* tetragonal O6 Sc1 Ta1 Ti1(100) slab (P4₂nm), 4.7 Å film: LDA+U (remark: doubtful: it includes the strain energy of another functional's geometry) surface energy 1.4 J m⁻²